First-principles data

At the r²SCAN level, Pt2CsSe3 (R-3m) (at the lattice parameters of CsPt2S3) shows a me* of 0.37 mₑ. According to PBEsol, NaSH (Pbcm) has a me* of 0.33 mₑ.